{"formula": "Al₂Hf₅N₃", "sg": "R3̄m, no. 166", "xc": "r²SCAN, for the best-conducting or the mean polarisation", "remark": "above a zero of ε1 at 0.99 eV that is too damped to count", "energy of the lowest plasmon for the best-conducting or the mean polarisation [eV]": 15.74}
{"formula": "BaSrPt2P2", "sg": "P-3m1", "xc": "r²SCAN+rVV10, for the best-conducting or the mean polarisation", "energy of the lowest plasmon for the best-conducting or the mean polarisation [eV]": 3.23}
{"formula": "CaSb2", "sg": "P21/m", "xc": "r²SCAN+rVV10, for the best-conducting or the mean polarisation", "energy of the lowest plasmon for the best-conducting or the mean polarisation [eV]": 14.25}
{"formula": "NiZn3", "sg": "Fm-3m", "xc": "r²SCAN, for the best-conducting or the mean polarisation", "energy of the lowest plasmon for the best-conducting or the mean polarisation [eV]": 13.01}